First-principles data

tantalum tin sulfide (Ta3SnS6) (space group P6_3/mcm), -1% equibiaxial strain in (0001) by CHGNet 0.3.0 (machine-learned potential) → V/N 21.1 A^3/atom